Calculated properties

With DFT-r2SCAN, we obtain for Ni9CuGa2 (space group P4/mmm) a plasma frequency of 4.13 eV, a rms Fermi velocity of 3.32 ×10⁵ m/s, a resistivity times mean free path of 11.9 ×10⁻¹⁶ Ω m², a lowest plasma frequency of 3.77 eV, a highest plasma frequency of 4.30 eV and a resistivity times mean free path along best axis of 10.7 ×10⁻¹⁶ Ω m².
With DFT-r2SCAN, we obtain for orthorhombic Ti₃PdAl₂ (space group Cmmm) a plasma frequency of 3.08 eV, a rms Fermi velocity of 3.42 ×10⁵ m/s, a resistivity times mean free path of 19.9 ×10⁻¹⁶ Ω m², a lowest plasma frequency of 2.72 eV, a highest plasma frequency of 3.48 eV and a resistivity times mean free path along best axis of 14.1 ×10⁻¹⁶ Ω m².
Calculations on tetragonal Mg₃Pd₂In (space group P4/mmm) with DFT-r2SCAN yield a plasma frequency of 6.76 eV, a rms Fermi velocity of 9.68 ×10⁵ m/s, a resistivity times mean free path of 11.8 ×10⁻¹⁶ Ω m², a lowest plasma frequency of 6.62 eV, a highest plasma frequency of 7.04 eV and a resistivity times mean free path along best axis of 11.7 ×10⁻¹⁶ Ω m².
Calculations on rhombohedral BaMg₂Ag₂In₂ (space group R-3m) with DFT-r2SCAN yield a plasma frequency of 4.62 eV, a rms Fermi velocity of 7.74 ×10⁵ m/s, a resistivity times mean free path of 19.1 ×10⁻¹⁶ Ω m², a lowest plasma frequency of 2.25 eV, a highest plasma frequency of 5.43 eV and a resistivity times mean free path along best axis of 14.1 ×10⁻¹⁶ Ω m².